DFT results

r²SCAN gives the (100) surface of URh2Ge2 (space group P4/nmm) (8.3 Å film) (remark: not the ground state; doubtful: it includes the strain energy of another functional's geometry) a surface energy γ of 1.29 J m-2.

r²SCAN predicts that the (010) SnZn$_2$SiN$_4$ surface (space group Pmn2$_1$) (11.2 Å film) has a surface energy γ of 1.21 J m-2.